Calculated properties

We ran r2SCAN with HSE06 band edges on interstitial Mo in monoclinic HfO2 [P21/c] (remark: a lower state may be missing; less sure for a partly filled d or f shell; the host's gap may be too narrow) and found that its (-2/-1) defect level above the top of the valence band is 5.23 eV and its (-2/-1) defect level below the bottom of the conduction band is 0.45 eV. When the etch step (*Si)2(*SiCl)GeCl + HCl(g) → (*Si)(*SiCl)GeCl2 + *SiH (HCl breaking the Ge-Si back bond) on Cl/Si0.5Ge0.5(100)-(2×1) at a coverage of one Cl on each dimer atom (at the Ge that starts bonded to Cl at 2.16, Si at 2.40, Si at 2.41 and Si at 2.46 Å, whose 2.41 Å bond breaks, 1.22 nm² cell) is calculated with rev-vdW-DF2//r2SCAN+rVV10 (remark: r2SCAN+rVV10 missed its lab check on barriers; a lower path may exist; one random arrangement of the alloy), the E(TS) − E(adsorbed reactants) is 1.73 eV, the ΔE‡ measured from the separated reactants is 1.58 eV, the backward barrier is 1.34 eV and the largest energy rise from any state to a later one on the reaction profile (overall barrier) is 1.73 eV. We ran RPBE//rev-vdW-DF2 on NiCl2 adsorbed on Ni-terminated δ-Ni2Si(100) (axes b < a < c) precovered with 22.9 Ni per nm² (1.05 nm² cell) (remark: the same calculation in rev-vdW-DF2 missed its lab check on clean surfaces; a bond is so stretched that an adsorbate may be little more than its pieces; an adsorbed state may be short-lived; it may split as it lands) and found that its Ead (negative = bound) is -2.91 eV and its shift in adsorption energy vs. the clean surface (positive if weaker) is -0.17 eV. We ran r2SCAN on an O atom (bonded to 2 In and 1 Ga at 1.90 to 2.07 Å) in amorphous In-Ga oxide (In:Ga = 3:1) (defect-free, quenched sample 8) (remark: such values missed their lab check; a learned potential made the glass) and found that its ¹⁷O quadrupole coupling C_Q (eQV_zz/h) is 4.40 MHz and its quadrupolar asymmetry parameter ηQ is 0.35.